Simulation summary

Task: estimate the HSE06 result for PdRb2F5 in P4/mmm (at a pressure of 7.5 GPa) (remark: without LO-TO splitting).
Answer: highest Γ-point phonon frequency 579 cm^-1

Q: What does r²SCAN give for K4H2ClBr in P2/m (remark: without LO-TO splitting)?
A: The highest Γ-point phonon frequency is 618 cm^-1.